orthorhombic SnTiBa<sub>2</sub>O<sub>6</sub> (space group Amm2, #38), uniaxial [001] strain of +2.4%, laterally clamped by PBEsol+U => energy difference ΔE with respect to the unstrained lattice 5.423 meV per atom, applied uniaxial stress (σ > 0 for tension) 5.143 GPa
cubic Ti<sub>2</sub>SrBaO<sub>6</sub> (space group Fm-3m, #225), under biaxial strain of +2% in the (111) plane by PET-MAD-S 1.6 (machine-learned potential) => energy difference ΔE with respect to the unstrained lattice 11.10 meV per atom, direction-averaged in-plane stress σ<sub>ip</sub> (positive for tension) 7.002 GPa
tetragonal SnGeTe<sub>2</sub> (space group P4/mmm, #123), under biaxial strain of +2% in the (100) plane by DFT (PBEsol) => energy difference ΔE with respect to the unstrained lattice 7.067 meV per atom, direction-averaged in-plane stress σ<sub>ip</sub> (positive for tension) 1.980 GPa
trigonal TiZrHf<sub>2</sub>Se<sub>8</sub> (space group P-3m1, #164), under biaxial strain of +2.4% in the (0001) plane by r2SCAN+D3(BJ) => energy difference ΔE with respect to the unstrained lattice 11.81 meV per atom, direction-averaged in-plane stress σ<sub>ip</sub> (positive for tension) 3.180 GPa
tetragonal AuCoFe<sub>2</sub> (space group P4/mmm, #123), under biaxial strain of -3% in the (110) plane by EAM (force field) => energy difference ΔE with respect to the unstrained lattice 25.51 meV per atom, direction-averaged in-plane stress σ<sub>ip</sub> (positive for tension) -11.85 GPa
NiPt (space group P-6m2), +1.2% uniaxial strain along [0001] by MEAM (force field) => energy difference ΔE with respect to the unstrained lattice 1.337 meV per atom, applied uniaxial stress (σ > 0 for tension) 2.691 GPa
L10 NiFe (space group P4/mmm), -1.6% uniaxial strain along [001] by SevenNet-0 (machine-learned potential) => energy difference ΔE with respect to the unstrained lattice 1.279 meV per atom, applied uniaxial stress (σ > 0 for tension) -2.263 GPa
tetragonal NbTaTl<sub>2</sub>O<sub>6</sub> (space group P4/mmm, #123), uniaxial [110] strain of +3%, laterally clamped by DFT (PBEsol) => energy difference ΔE with respect to the unstrained lattice 11.08 meV per atom, applied uniaxial stress (σ > 0 for tension) 9.208 GPa
hexagonal Al<sub>5</sub>Co<sub>2</sub> (space group P6<sub>3</sub>/mmc, #194), under biaxial strain of -3% in the (0001) plane by EAM (force field) => energy difference ΔE with respect to the unstrained lattice 6.074 meV per atom, direction-averaged in-plane stress σ<sub>ip</sub> (positive for tension) -2.543 GPa
cubic Ba<sub>2</sub>Si (space group Fm-3m, #225), under biaxial strain of -0.75% in the (001) plane by DFT (PBEsol) => energy difference ΔE with respect to the unstrained lattice 0.870 meV per atom, direction-averaged in-plane stress σ<sub>ip</sub> (positive for tension) -0.409 GPa
orthorhombic GaAlAsBi (space group I2<sub>1</sub>2<sub>1</sub>2<sub>1</sub>, #24), under biaxial strain of +1% in the (001) plane by MACE-MPA-0 (machine-learned potential) => energy difference ΔE with respect to the unstrained lattice 1.111 meV per atom, direction-averaged in-plane stress σ<sub>ip</sub> (positive for tension) 0.624 GPa
orthorhombic NbTaTi<sub>2</sub>B<sub>8</sub> (space group Pmmm, #47), under biaxial strain of -1.5% in the (100) plane by PET-OMat-S (machine-learned potential) => energy difference ΔE with respect to the unstrained lattice 8.293 meV per atom, direction-averaged in-plane stress σ<sub>ip</sub> (positive for tension) -10.05 GPa
tetragonal ZrPbO<sub>3</sub> (space group P4mm, #99), under biaxial strain of +1.5% in the (100) plane by DFT (PBE) => energy difference ΔE with respect to the unstrained lattice 3.681 meV per atom, direction-averaged in-plane stress σ<sub>ip</sub> (positive for tension) 2.737 GPa
rhombohedral AlGaInScO<sub>6</sub> (space group R3, #146), under biaxial strain of +1.5% in the (0001) plane by MACE-MPA-0 (machine-learned potential) => energy difference ΔE with respect to the unstrained lattice 5.617 meV per atom, direction-averaged in-plane stress σ<sub>ip</sub> (positive for tension) 5.411 GPa
ZnHgS2 (space group P-4m2), +1.5% uniaxial strain along [100], other dimensions held by Stillinger-Weber (force field) => energy difference ΔE with respect to the unstrained lattice 1.931 meV per atom, applied uniaxial stress (σ > 0 for tension) 1.834 GPa
tetragonal ZrAlCN (space group P4/mmm, #123), under biaxial strain of -1.5% in the (001) plane by PET-OMAD-S (machine-learned potential) => energy difference ΔE with respect to the unstrained lattice 9.409 meV per atom, direction-averaged in-plane stress σ<sub>ip</sub> (positive for tension) -9.429 GPa
tetragonal Ta<sub>2</sub>SrBaO<sub>6</sub> (space group P4/mmm, #123), +1.6% uniaxial strain parallel to [100] by DFT (PBEsol) => energy difference ΔE with respect to the unstrained lattice 2.826 meV per atom, applied uniaxial stress (σ > 0 for tension) 4.541 GPa
Ga3AsSb2 (space group I-4m2), +3% biaxial strain in the (001) plane by DFT (LDA) => energy difference ΔE with respect to the unstrained lattice 12.42 meV per atom, direction-averaged in-plane stress σ<sub>ip</sub> (positive for tension) 2.572 GPa
w-AlN, -1% uniaxial strain parallel to [11-20] by DFT (LDA) => energy difference ΔE with respect to the unstrained lattice 1.036 meV per atom, applied uniaxial stress (σ > 0 for tension) -3.289 GPa
tetragonal Ni<sub>6</sub>FeMn (space group P4/mmm, #123), under biaxial strain of +2.4% in the (001) plane by MEAM (force field) => energy difference ΔE with respect to the unstrained lattice 8.388 meV per atom, direction-averaged in-plane stress σ<sub>ip</sub> (positive for tension) 4.867 GPa
Li2TaNbO6 (space group R-3), -0.5% uniaxial strain along [11-20] by DFT (PBEsol) => energy difference ΔE with respect to the unstrained lattice 0.249 meV per atom, applied uniaxial stress (σ > 0 for tension) -1.100 GPa
orthorhombic HgCd<sub>2</sub>STe<sub>2</sub> (space group Imm2, #44), +1.6% uniaxial strain parallel to [001] by DFT (r2SCAN) => energy difference ΔE with respect to the unstrained lattice 0.536 meV per atom, applied uniaxial stress (σ > 0 for tension) 0.377 GPa
cubic MgKH<sub>3</sub> (space group Pm-3m, #221), under biaxial strain of +1.5% in the (001) plane by SevenNet-l3i5 (machine-learned potential) => energy difference ΔE with respect to the unstrained lattice 1.226 meV per atom, direction-averaged in-plane stress σ<sub>ip</sub> (positive for tension) 0.987 GPa
layered α-AlLiO<sub>2</sub>, under biaxial strain of +1.2% in the (0001) plane by PET-MAD-S 1.6 (machine-learned potential) => energy difference ΔE with respect to the unstrained lattice 3.518 meV per atom, direction-averaged in-plane stress σ<sub>ip</sub> (positive for tension) 5.772 GPa